First-principles data

We ran r2SCAN+rVV10 on trigonal AgThLiP₂ in P3m1 and found that its formation energy from the elements is -1.0 eV/atom.

We ran r2SCAN+U on rhombohedral VMnLi₂F₆ in R3 and found that its formation energy from the elements is -3.0 eV/atom.

When ScCoGaAl4 in P4/mmm is calculated with r²SCAN, the formation energy from the elements is -0.5 eV/atom.

We ran r2SCAN+rVV10 on orthorhombic InAuSe₂ in Ibam and found that its formation energy from the elements is -0.4 eV/atom.

We ran r²SCAN on tetragonal Na₃NbO₈ in I-42m and found that its formation energy from the elements is -1.5 eV/atom.

When CaCo2P2 in I4/mmm (no spin) is calculated with r²SCAN, the formation energy from the elements is -0.8 eV/atom.

When tetragonal GaHf₂Sb₃ in P-4m2 is calculated with r²SCAN, the formation energy from the elements is -0.5 eV/atom.

In experiments on ZrNa2Cl6 (P-3m1), the formation enthalpy is -1835 kJ/mol (298 K). When trigonal ZrNa₂Cl₆ in P321 is calculated with r²SCAN, the formation energy from the elements is -2.1 eV/atom.

When orthorhombic TlTcO4 in Pnma is calculated with r²SCAN, the formation energy from the elements is -1.5 eV/atom.

We ran r²SCAN on rock-salt LuTe in Fm-3m and found that its formation energy from the elements is -1.2 eV/atom.

When cubic perovskite SrFeO3 in Pm-3m is calculated with r2SCAN+U, the formation energy from the elements is -2.2 eV/atom.

When hexagonal TaBr₃ in P-62m is calculated with r2SCAN+rVV10, the formation energy from the elements is -0.9 eV/atom.

When hexagonal GaNiFe in P6₃/mmc is calculated with r²SCAN, the formation energy from the elements is -0.2 eV/atom.

We ran GGA-PBE on rhombohedral Y₄Ba₃O₉ in R32 and found that its formation energy from the elements is -3.2 eV/atom.

When U2CN in I41/amd is calculated with r2SCAN+rVV10, the formation energy from the elements is -0.9 eV/atom.

When hexagonal MgRbAs in P-6m2 is calculated with r2SCAN+rVV10, the formation energy from the elements is -0.7 eV/atom.